At the PBEsol level, Hf$_4$CoAg (P4/mmm) shows a heat of formation of -0.19 eV atom⁻¹. According to r2SCAN, BaSrOsH$_6$ (F$\bar{4}$3m) has a density ρ of 5.771 g/cm3, a mean nearest-neighbor separation of 1.964 angstrom, a unit-cell parameter a of 7.856 angstrom, an average distance from Ba to its 12 nearest neighbors of 2.787 angstrom and an average distance from Sr to its 12 nearest neighbors of 2.787 angstrom.